Simulation summary

Hf2Si in I4/mcm, no. 140, Al(Si) defect, site fraction 1/8
functional: hybrid DFT (HSE06)
substitution energy: 1.41 eV

Al4CO4 in Cmc21, S substituting for C, 1 in 4
functional: DFT-PBEsol
substitution energy: 2.57 eV

LaYRu2Si2 in P4mm, Gd substituting for Y, 1 in 4
functional: PET-OMat-S (machine-learned potential)
substitution energy: 0.09 eV

TaBiBa2O6 in R-3, no. 148, Ir(Ta) defect, site fraction 1/4
functional: DFT (LDA)
remark: doubtful: it includes the strain energy of another functional's geometry
substitution energy: 8.62 eV

Al2Nb4CN in P-3m1, no. 164, Ti(Nb) defect (next to 3 C), site fraction 1/16
functional: DFT (LDA)
remark: doubtful: it includes the strain energy of another functional's geometry
substitution energy: -0.60 eV

Sc4SbTe3 in C2/m, Se substituting for Te (site 1 of 2), 1 in 18
functional: MS-B86bl
substitution energy: -0.55 eV

MoW3Ta3 in R3m, no. 160, Cr(Mo) defect, site fraction 1/4
functional: MACE-MPA-0 (machine-learned potential)
substitution energy: 0.63 eV

chalcopyrite CuBS2, As(B) defect, site fraction 1/10
functional: DFT-PBEsol
substitution energy: 2.71 eV

SnAg2SbTe4 in P2/m, no. 10, Bi(Sb) defect, site fraction 1/4
functional: optB88-vdW
remark: doubtful: it includes the strain energy of another functional's geometry
substitution energy: -0.20 eV

sphalerite (ZnS), Cr(Zn) defect, site fraction 1/16
functional: hybrid DFT (HSE06)
remark: doubtful: it includes the strain energy of another functional's geometry
substitution energy: 0.99 eV

Hf2Ge in I4/mcm, no. 140, Au(Ge) defect, site fraction 1/8
functional: DFT (LDA)
remark: doubtful: it includes the strain energy of another functional's geometry
substitution energy: 1.53 eV

Ni2TaMg in P4/mmm, no. 123, Zr(Ta) defect, site fraction 1/8
functional: r²SCAN+SOC
remark: doubtful: it includes the strain energy of another functional's geometry
substitution energy: -0.24 eV